DFT results

According to r²SCAN+rVV10, FeF2 (110) on Cu2CdSiS4 (110) has a work of separation of 0.563 J/m^2, a closest atomic contact across the interface of 2.10 Å and an interface dipole (ID) of -0.180 eV. At the r²SCAN+rVV10 level, the CrSBr bilayer shows a work of separation of 0.236 J/m^2, an in-plane interlayer spring constant per unit area (k∥) of 22.9 GPa/nm and a vertical distance between the layers' facing surface atoms of 2.41 Å. At the r²SCAN+rVV10 level, Cmc21 SrBi2Ta2O9(100) on C2/m Al2O3(100) shows a work of separation of 0.933 J/m^2, a closest atomic contact across the interface of 1.88 Å and an interface dipole (ID) of 0.499 eV. According to r²SCAN+rVV10, LaCuO3 (01-12) on Cu2ZnSnSe4 (100) (remark: this method failed a lab check: work of separation) has a work of separation of 1.90 J/m^2. At the r²SCAN+rVV10 level, SrCaSi (100) on SiO2 (101) [I-42d] shows a work of separation of 1.28 J/m^2, a closest atomic contact across the interface of 2.23 Å and an interface dipole (ID) of -2.13 eV. According to r²SCAN+rVV10, Fm-3m LiI(100) on F-43m ThNiSn(100) has a work of separation of 0.505 J/m^2, a closest atomic contact across the interface of 2.60 Å and an interface dipole (ID) of -0.449 eV. At the r²SCAN+rVV10 level, NiSi2 (111) on AlF3 (10-11) (remark: this method failed a lab check: work of separation) shows a work of separation of 0.379 J/m^2. At the r²SCAN+rVV10 level, Sc(0001) on KBr(001) (rock salt structure) (remark: this method failed a lab check: a work of adhesion's change between two substrates) shows a work of separation of 0.380 J/m^2, an interfacial work of adhesion (bounded above by 2γ of the metal) of 0.384 J/m^2 and a contact angle (CA) of 138 °. According to r²SCAN+rVV10, Pm-3m SrMg(110) on P-62m TaN(10-10), fit 4 has a work of separation of 2.54 J/m^2, a closest atomic contact across the interface of 2.12 Å and a contact potential difference Φ(SrMg) − Φ(TaN) of -0.844 eV. At the r²SCAN+rVV10 level, Ir3Ge7 (100) on TiC (100) shows a work of separation of 2.07 J/m^2, a closest atomic contact across the interface of 1.98 Å and a contact potential difference Φ(Ir3Ge7) − Φ(TiC) of 0.0678 eV. At the r²SCAN+rVV10 level, Fm-3m LaP(100) on P63/mmc MoTe2(0001) shows a work of separation of 0.501 J/m^2, a closest atomic contact across the interface of 3.58 Å and an interface dipole (ID) of -0.401 eV. According to r²SCAN+rVV10, LaRh2 (110) on Sr3BiN (110) (remark: this method failed a lab check: work of separation) has a work of separation of 2.01 J/m^2.